Computed values

| crystal | space group | case | theory | remark | result |
|---|---|---|---|---|---|
| CH3CH(CH3)OH(ads) → CH3CH(CH3)O(ads) + H(ads) on Mo(110) at a PF3 precoverage of 3.6 nm⁻² | - | 1.12 nm² cell | harmonic transition-state theory on rev-vdW-DF2 | this method missed its lab check on clean surfaces' barriers; may be too fast, as any rise to the separated fragments isn't counted | log₁₀ of the forward rate constant kf (s⁻¹) at 200 °C 10.0; log₁₀ of the forward rate constant kf (s⁻¹) at 300 °C 10.5; log₁₀ of the forward rate constant kf (s⁻¹) at 400 °C 10.9 |
| gaseous MoCl5(py) | - | name: pentachloro(pyridine)molybdenum | G0W0@ωB97X-D3(BJ)//ωB97X-D3(BJ) | not checked against measurements | ionization energy of occupied level 1, counted from the highest, degenerate levels grouped 9.0 eV; ionization energy of occupied level 2, counted from the highest, degenerate levels grouped 10.3 eV; ionization energy of occupied level 3, counted from the highest, degenerate levels grouped 10.5 eV; ionization energy of occupied level 4, counted from the highest, degenerate levels grouped 10.8 eV; ionization energy of occupied level 5, counted from the highest, degenerate levels grouped 10.9 eV; ionization energy of occupied level 6, counted from the highest, degenerate levels grouped 11.2 eV |
| an NbOI2-type monolayer of TiOI2 | - | uniform polarization reversal at fixed lattice, s is the path length over all atoms | r2SCAN+rVV10 | not checked against measurements | δM along the M–O chain axis at s = 0.07 Å 0.19 Å; δM along the M–O chain axis at s = 0.14 Å 0.16 Å; δM along the M–O chain axis at s = 0.23 Å 0.10 Å; δM along the M–O chain axis at s = 0.37 Å 0.01 Å; δM along the M–O chain axis at s = 0.46 Å 0.00 Å |
| alpha-Al2O3 | R-3c, rhombohedral | arsenic replacing oxygen, net spin 1 μB at charge +4 and 0 μB at charge +3 | DFT (r2SCAN) | it has rearranged away from the named sites; an unsure charge correction; such values missed their lab check | full width at half maximum of the emission band at 0 K for electron capture at charge +4 0.68 eV |
| gaseous TiCl(NH2)2 | - | name: diamidochlorotitanium | binary-encounter-Bethe (BEB) theory on G0W0 levels//ωB97X-D3(BJ) | not checked against measurements | ionization rate constant Kiz for Maxwellian electrons at Te = 2 eV 4.7e-16 m³/s; ionization rate constant Kiz for Maxwellian electrons at Te = 3 eV 3.4e-15 m³/s; ionization rate constant Kiz for Maxwellian electrons at Te = 5 eV 2.1e-14 m³/s; ionization rate constant Kiz for Maxwellian electrons at Te = 10 eV 9.9e-14 m³/s |
| Ga-Zn-O in the amorphous phase (Ga:Zn at. ratio 2:1) | - | O atom (neighbours Ga at 1.85 Å (which has 4 O), Ga at 1.87 Å (4 O), Ga at 2.20 Å (5 O), Zn at 2.28 Å (6 O)), defect-free, quenched sample 1, 1 eV broadening, energy scale calibrated to ZnO's measured peak | r2SCAN with a full core hole | not checked against measurements; a learned potential made the glass | O K-edge XANES peak cross-section (only peak) 1.26 Mb |
| amorphous In-Ga-Zn oxide (In:Ga:Zn = 2:1:1) | - | metal atom (of those within 4 Å) whose 1s level changes most at an O vacancy (charge +2) | HSE06 on r2SCAN geometries | such values missed their lab check; a learned potential made the glass; some sites aren't minima in HSE06; most sites include a lasting rearrangement of the glass | arithmetic mean of the unsigned ⁶⁷Zn quadrupole couplings C_Q (eQV_zz/h) at 12 such zinc sites 33.7 MHz; ⁶⁷Zn NMR quadrupolar coupling magnitude abs(C_Q), lowest of 12 Zn sites 17.8 MHz; maximum magnitude of the ⁶⁷Zn quadrupolar coupling constant C_Q over 12 sites where that atom is Zn 60.6 MHz; 1σ spread in the magnitude of C_Q(⁶⁷Zn) across 12 Zn sites 14.0 MHz; mean magnitude of the nuclear quadrupole coupling constant C_Q of ⁶⁷Zn over the 3 sites bonded to 3 O 54.1 MHz; mean magnitude of the nuclear quadrupole coupling constant C_Q of ⁶⁷Zn over the 8 sites bonded to 4 O 27.7 MHz |
| Ge at the Σ7 (0001) twist grain boundary in hcp Ru | - | substituting for Ru 3.2 Å from the boundary plane, one solute atom per 1.33 nm² | DFT (r2SCAN) | this method missed its lab check | E_seg vs. substitutional solute in bulk Ru (E_seg < 0: segregation favored) 0.11 eV |
| fourth transition state in the aqueous cleavage of the Ge-O bond of Ge(OH)2F-OSiH3 (a cluster model of SiGe's oxide) by OH⁻ | - | 3 further explicit waters, etchant at 1 mol/L, associative path; at this point: Ge-O breaks | B3LYP-D4/C-PCM | - | internuclear distance of the scissile Ge–O bond to the leaving group 2.775 Å; imaginary frequency (absolute value) 90 cm-1 |
| Ga1 In1 O4 Zn1 | P2/m, monoclinic | lithium–fluorine defect pair (Li_{Zn}–F_{i}), Ga and Zn ordered in rows, charge +1, spin 3/2, about C1 symmetry, nucleus: F with 1 Li at 1.87 Å, 1 Ga at 1.92 Å and 1 Zn at 1.99 Å, part of the defect, 2.32 Å from the atom with the most spin | DD-PBE0 on HSE06 geometries | - | isotropic ¹⁹F hyperfine coupling constant 32.8 MHz; anisotropic ¹⁹F hyperfine constant b (A∥ = a + 2b) -17.8 MHz; Voronoi spin population of the atom 0.046 electrons |
| 3C-SiC | F-43m, cubic | lead replacing silicon, neutral | PBEsol (partly with r2SCAN force constants) + T-matrix | not checked against measurements; from a small supercell, whose images affect the defect strongly | lowest phonon resonance frequency (sharp or broad resonance) in the scattering phase shifts 3.3 THz |
| fluorinated bixbyite In2O3(111), with 10.1 F per nm² | - | etch step *InF3 + *O + HF(g) + H2O(g) → *InF3-F + *O-H + H2O(g) (HF splitting its H-F bond over InF3 and O, with H2O as the proton's relay), at a site with one In that starts bonded to O at 2.09, O at 2.17, O at 2.29, F at 2.11, F at 2.16 and F at 2.24 Å, 1.78 nm² cell | r2SCAN+rVV10 | a surface atom is also pulled from its site; one edge is a state of the slab's back; the surface has many forms, and lower ones may exist | highest occupied energy level of the slab relative to vacuum after the reaction step and removal of any gaseous product -7.59 eV; vacuum-referenced energy of the slab's lowest unoccupied state after reaction and desorption of any volatile product -6.04 eV |
| monoclinic HfO2(-111) fluorinated to 18.3 F atoms/nm² | - | Cl atom (bonded to Ta, and to Hf of the surface) of intact adsorbed TaCl5, coverage 0.76 per nm² | r2SCAN ΔSCF on r2SCAN+rVV10 geometries | not checked against measurements; the surface is metastable, as it has a lower form; partly dissociated, with a bond stretched by over 18%; a bond of the surface opens | Cl 2p3/2 chemical shift referenced to gas-phase TaCl5, mean of 5 Cl bonded to Ta 0.19 eV; initial-state contribution to the Cl 2p3/2 core-level shift relative to Cl bonded to Ta in gaseous TaCl5, a mean over 5 such atoms 1.03 eV; final-state (screening) contribution to the Cl 2p3/2 binding-energy shift relative to Cl bonded to Ta in gaseous TaCl5, averaged over 5 such atoms -0.84 eV |
| bare buckled-dimer Si(100)-p(2×2) surface | - | band of the symmetric N-C stretch of CH3 bonded to N (mixed with the rock of CH3 bonded to N; the higher in wavenumber of 2 such; 2 modes per cell) at the reacting site after the step HfCp(NMe2)3 → Hf(C5H5)(NMe2)2* + NMe2*, 1.2 nm² cell | r2SCAN+rVV10 | not checked against measurements; the product may have lower forms | IR band intensity per simulation cell (electric field along the surface normal) 37 km/mol |
| bare α-quartz SiO2(0001) closed by siloxane bridges | - | etch step (*O)3SiF + HCl(g) → (*O)2SiClF + *OH (HCl breaking the Si-O back bond; once the site has reacted with 1 HF), 1.44 nm² cell | HSE06-D3(BJ)//r2SCAN+rVV10 | r2SCAN+rVV10 missed its lab check on barriers | activation barrier relative to the adsorbed reactants 1.42 eV; relative TS energy (separated reactants = 0) 1.18 eV; reverse barrier 0.36 eV; largest energy rise from any state to a later one on the reaction profile (overall barrier) 1.42 eV |
| N1 Nb1 | Fm-3m, cubic | under a constant hydrostatic tension of 2 GPa, in tension along [100], other stresses relaxed, stress and strain counted from the hydrostatic state | DFT (r2SCAN) | in r2SCAN the structure is unstable, or nearly so, even before it's strained | d(Nb–N) of the most stretched bond at tensile strain ε = 12.5% 2.486 Å; d(Nb–N) of the most stretched bond at tensile strain ε = 15% 2.542 Å |